crystal & symmetry & case & method & remark & magnetization M [μB per atom] \\
\hline
Al4MnCu & P4/mmm & on the lattice of Ti4MnCu & optB86b-vdW & - & 0.3 \\
Fe$_4$Co$_6$Pd$_5$Pt & P$\bar{1}$ & - & BEEF-vdW & - & 1.5 \\
Li$_4$IrO$_4$ & I4/m & - & GGA-PBEsol & not the ground state & 0.3 \\
InCdTiCl$_6$ & P312 & - & WC & - & 0.1 \\
Mg$_6$MnO$_8$ & Fm$\bar{3}$m & uniaxial [001] strain of +0.5% & GGA-PBEsol & - & 0.2 \\
Fe$_5$Pt$_6$Ni & Cmmm & - & GGA-PBEsol & - & 1.5 \\
ScTiCo2 & P4/mmm & - & LDA (VWN) & - & 0.0 \\
Dy$_2$RePt$_3$Si$_4$ & P$\bar{4}$m2 & - & PBEsol+SOC & - & 0.9 \\
Fe$_2$PtAu$_3$Ir$_2$ & Pmmm & (010) plane strained biaxially by +1.6% & GGA-PBEsol & - & 1.0 \\
Ti$_3$Co$_2$Cu$_2$ & I4/mmm & - & WC & doubtful: the run may have ended in a false, metastable or unconverged electronic or spin state & 0.0 \\
MnAu3 & Pm-3m & - & GGA-PBEsol & not the ground state & 1.1 \\
LiCrTe$_2$ & P$\bar{3}$m1 & up-up-down spin configuration & DFT-LDA & - & 0.2 \\